crystal; symmetry; system; method; remark; result
gaseous Ta(NEt)Br3⁺; -; doublet, cation of: tribromo(ethylimido)tantalum; ωB97X-D3(BJ); -; "interatomic distance d(Ta-N) 1.855 Å; minimum center–ligand bond length r(Ta–Br) 2.361 Å; maximum centre-to-ligand Ta–Br distance 2.374 Å; min ∠Br-Ta-Br 109 degrees; largest angle subtended at Ta by two Br atoms 114 degrees; smallest angle between Ta–Br and Ta–N bonds at the same Ta atom 106 degrees"
H_i near the m-HfO2(001)/a-SiO2 interface; -; d = 0.5 Å from interface 2 into a-SiO2, bonding: 1 O (q = +1), 2 Hf (q = -1); HSE06 hybrid DFT; "one site in one model; this method missed its lab check"; "ε(+1/-1) − E_VBM (monoclinic HfO2) 4.17 eV; (+1/-1) charge transition level below the CBM of monoclinic HfO2 1.51 eV; E(+1/-1) − EV, with EV of amorphous SiO2 4.78 eV; (+1/-1) charge transition level below the CBM of amorphous SiO2 2.69 eV"
Al; Fm-3m; extrinsic stacking fault on (111); LDA on r2SCAN geometries; not checked against measurements; fault energy per unit area 126 mJ/m²
polar orthorhombic (Pca21) HfO2 with Ca on 3.12% of the cation sites and compensating vacancies on 1.56% of the O sites; -; (001) film, +3% biaxial strain, Hf31CaO63 SQS cell, single domain, axis 1 = long axis, axis 3 ∥ P (fluorite reference); DFT-LDA; not checked against measurements; "C44 83 GPa; C55 64 GPa; C66 100 GPa"
Ge(100)-2×1:H, with a single H on every dimer atom; -; Ge2H6 adsorbed, lateral cell area: 1.28 nm²; transition-state theory on optB88-vdW//r2SCAN+rVV10; not checked against measurements; "lg(k_des/s⁻¹), molecular desorption, T = 150 °C 11.5; lg(k_des/s⁻¹), molecular desorption, T = 250 °C 12.3; lg(k_des/s⁻¹), molecular desorption, T = 350 °C 12.9"
amorphous In-Zn-O with In:Zn = 1:2; -; O atom (bonded to 3 In and 1 Zn at 2.04 to 2.33 Å), melt-quench model no. 2, without defects; HSE06 on r2SCAN geometries; "such values missed their lab check; a learned potential made the glass"; electric quadrupole coupling constant C_Q of the O-17 nucleus -1.05 MHz
a-Si3N4 surface (4.3 NH2 nm⁻², 4.3 NH nm⁻²); -; "band of the antisymmetric N-H stretch of NH2 bonded to Si (the lower in wavenumber of 2 such; 2 modes per cell), lateral cell size 1.2 nm²"; r2SCAN+rVV10; one small patch, and a learned potential made the glass; "average bond length for the stretching mode 1.014 Å; longitudinal interatomic force constant (Cartesian IFC) of the bond 41.0 eV/Å²"
gas-phase dissociative ionization e⁻ + GaH2(NHtBu) → GaH2⁺ + NHtBu + 2 e⁻; -; -; B2GP-PLYP-D3(BJ)//ωB97X-D3(BJ); not checked against measurements; reaction threshold energy from thermochemistry at 0 K 10.75 eV
Ru (0001), bare; -; "H2 adsorbed on a full inhibitor layer of bis(dimethylamino)dimethylsilane (bound by SiMe2(NMe2)2 → SiC6H17N2* + ½ H2; 1.9 per nm²), lateral cell area: 1.57 nm²"; optB88-vdW//r2SCAN+rVV10; "r2SCAN+rVV10 missed its lab check on layers' densities and losses; the reference surface relaxed to a lower form"; energy of molecular adsorption, with negative values meaning bound -0.08 eV
wurtzite AlN with Ca on 8.33% of the cation sites and O on 8.33% of the anion sites; -; zero pressure, one Al44Ca4N44O4 SQS, single-domain state; DFT-LDA; not checked against measurements; "C11 348 GPa; C12 145 GPa; C13 116 GPa; C33 305 GPa; C44 102 GPa"
gaseous IrF(CO); -; name: carbonylfluoroiridium; ωB97M-V without VV10//ωB97X-D3(BJ); not checked against measurements; average static electronic dipole polarizability 7.39 Å³
Al(Me-amd)(CH3) adsorbed on Al-terminated θ-CuAl2(001) precovered with 8.2 N per nm²; -; 1.46 nm² cell, Me-amd: N,N'-dimethylacetamidinate; rev-vdW-DF2; "this method missed its lab check on clean surfaces; the surface itself rearranges; the search may have missed a lower arrangement of the layer; may include a further rebuilding of the surface"; formation energy (reference phases: Al(s), CH4(g), NH3(g), H2(g)) 1.69 eV